According to PBEsol, the (10$\bar{1}$0) face of DyAgPb (P6$_{3}$mc, hexagonal) (4.1 Å film) has a density of states within about 0.2 eV of the Fermi level of 3.396 states/eV per atom, a spin polarisation near the Fermi level of -67.75 % and a largest spin moment on one atom of 4.566 μB. According to r2SCAN, the (11-20) surface of FeCo3Pd2 (P-3m1) (7.8 Å film) has a computed band gap of 0.00 eV. At the PBEsol level, the (11$\bar{2}$0) face of ZnTe (P6$_{4}$22, hexagonal) (5.0 Å film) shows an ionization potential of 4.84 eV. As measured, ZnTe (F-43m) has an ionisation energy of 5.79 eV. At the HSE06 level, a gold substitutional on copper ($\mathrm{Au_{Cu}}$) in Hf$_{4}$RhCu (P4/mmm, tetragonal) (1 in 4) shows a density of states within about 0.4 eV of the Fermi level of 0.473 states/eV per atom. At the r2SCAN+rVV10 level, an antimony substitutional on selenium ($\mathrm{Sb_{Se}}$) (site 2 of 2) in ordered Cd$_{0.4}$Hg$_{0.6}$S$_{0.6}$Se$_{0.4}$ (Imm2, orthorhombic) (1 in 6) shows a net spin moment of the cell of 0.909 μB and a largest spin moment on one atom of 0.220 μB. At the HSE06 level, a mercury substitutional on zinc ($\mathrm{Hg_{Zn}}$) in Ca$_{3}$Ni$_{2}$Zn$_{2}$Sb$_{4}$ (P$\bar{3}$m1, trigonal) (1 in 6) shows a density of states within about 0.4 eV of the Fermi level of 0.421 states/eV per atom. At the EAM (force field) level, Ti$_{2}$Co$_{7}$ (Fmmm, orthorhombic) (remark: without LO-TO splitting) shows a highest zone-center phonon of 430 cm-1. At the PBEsol level, the (10-10) surface of Zr2PdAl3 (P63/mmc) (13.9 Å film) shows a work function of 3.79 eV. According to WC, Ni7Cu5 (Pmm2) has a computed band gap of 0.00 eV. According to r2SCAN, a niobium substitutional on titanium ($\mathrm{Nb_{Ti}}$) (next to 12 Ti) in Ti$_{4}$Zn (I4/mmm, tetragonal) (1 in 20) has a density of states within about 0.4 eV of the Fermi level of 1.139 states/eV per atom. According to r2SCAN, a chlorine substitutional on oxygen ($\mathrm{Cl_{O}}$) (site 4 of 4) in ordered Sr$_{0.5}$Ca$_{0.5}$SnO$_{3}$ (Pmn2$_{1}$, orthorhombic) (1 in 24) has a substitution energy of 4.19 eV. At the MACE-MPA-0 (machine-learned potential) level, Nb$_{6}$Co$_{5}$Rh (C2/m, monoclinic) shows a highest zone-centre vibration of the computed cell of 226.3 cm⁻¹. According to r2SCAN, RbNaZnS$_{2}$ (C2/c, monoclinic) has a formation energy of -1.22 eV/atom. At the r2SCAN level, the (0001) face of Pd$_{6}$AuIn$_{8}$ (R$\bar{3}$, rhombohedral) (11.0 Å film) shows a surface energy of 0.92 J/m2. According to SCAN+rVV10, a zinc substitutional on indium ($\mathrm{Zn_{In}}$) in CuInSiTe$_{4}$ (I$\bar{4}$, tetragonal) (1 in 5) (remark: doubtful: it includes the strain energy of another functional's geometry) has a substitution energy of 0.39 eV. According to PBEsol, the (1 1 0) face of TiNiZnIn (F$\bar{4}$3m, cubic) (4.4 Å film) has a surface energy of 1.29 J/m2.